{"formula": "elemental bismuth-I", "case": "uniaxial strain ∥ [1-100]: +3%", "observed": "unstrained Bi (rhombohedral, R-3m): a = 4.546, c = 11.862 Å (298 K), density = 9.8 g/cm³ (298 K)", "xc": "r²SCAN", "cell length a [angstrom]": 4.629, "c [angstrom]": 12.16, "density [g/cc]": 9.433, "average distance from each atom to its closest neighbor [angstrom]": 3.052, "minimum first-shell distance around Bi [angstrom]": 3.052, "maximum distance from Bi to its first-shell neighbors [angstrom]": 3.697}
{"formula": "monoclinic Mg5 Nb1 O6", "sg": "No. 12", "xc": "PBEsol+SOC", "remark": "doubtful: a missing or small moment may come from starting with too little spin, or none", "density of states within about 0.4 eV of the Fermi energy [states/eV per atom]": 0.562}
{"formula": "orthorhombic Ca1 O8 S1 Zr2", "sg": "No. 65", "xc": "MACE-MPA-0 (machine-learned potential)", "B0 [GPa]": 160}
{"formula": "HgGaAlS3Se", "sg": "P1", "case": "-2% biaxial strain in the (010) plane", "xc": "PBEsol", "remark": "without LO-TO splitting", "ω_max(Γ) [cm⁻¹]": 445}
{"formula": "orthorhombic Co6 Hf1 Sn3 Zr2", "sg": "No. 71", "xc": "r²SCAN+rVV10", "net spin moment [μB per atom]": 0.5}
{"formula": "CdZn3O4", "sg": "R3m", "xc": "mBJ", "CBM effective mass [m0]": 0.33}
{"formula": "monoclinic P1 S1", "sg": "No. 15", "xc": "vdW-DF-C09", "remark": "without LO-TO splitting", "ω_max(Γ) [cm⁻¹]": 442}
{"formula": "trigonal N6 Ta1 Ti2 Zr3", "sg": "No. 164", "xc": "PBEsol+DMFT", "largest persistent d-electron local moment in the paramagnet [μB]": 0.098, "maximum short-time (τ = 0) d-shell moment [μB]": 1.413, "quasiparticle mass enhancement": 1.079}
{"formula": "orthorhombic Ag4 La1 Zn1", "sg": "No. 65", "xc": "PBEsol", "density of states within about 0.2 eV of the Fermi energy [states/eV per atom]": 0.619, "VRH shear modulus G [GPa]": 31.33, "modulus of elasticity (Hill average) [GPa]": 84.36, "νH": 0.346, "polycrystalline P-wave velocity [km/s]": 3.877, "speed of sound (shear waves, polycrystal) [km/s]": 1.880}
{"formula": "FeB-type TiSi", "sg": "Pnma", "case": "+1% biaxial strain in the (001) plane", "xc": "LDA", "remark": "without LO-TO splitting", "ω_max(Γ) [cm⁻¹]": 452}
{"formula": "tetragonal Co1 Ni2 Pt1", "sg": "No. 123", "xc": "PBEsol", "density of states within about 0.2 eV of the Fermi energy [states/eV per atom]": 1.402, "mean Fermi velocity ⟨vF⟩ [10⁵ m/s]": 2.662, "spin polarisation near the Fermi level [%]": -70.29, "VRH shear modulus G [GPa]": 114.2, "modulus of elasticity (Hill average) [GPa]": 295.5, "c11 [GPa]": 341.6}
{"formula": "tetragonal Al3 Ca1 Zn1", "sg": "No. 107", "xc": "SevenNet-0 (machine-learned potential)", "formation energy per atom [eV per atom]": -0.3}
{"formula": "tetragonal B3 In2 N5", "sg": "No. 119", "case": "under an applied pressure of 2 GPa", "xc": "r²SCAN", "volume per atom [A^3/atom]": 9}
{"formula": "monoclinic Cs2 H2 S1 Se1", "sg": "No. 6", "xc": "r²SCAN", "volume per atom [A^3/atom]": 33}
{"formula": "monoclinic C1 N1 V1 Zr2", "sg": "No. 5", "xc": "PBEsol", "remark": "without LO-TO splitting", "ω_max(Γ) [cm⁻¹]": 644}
{"formula": "Ti2Ta2Ru", "sg": "I4/mmm", "xc": "HSE06", "volume per atom [A^3/atom]": 16}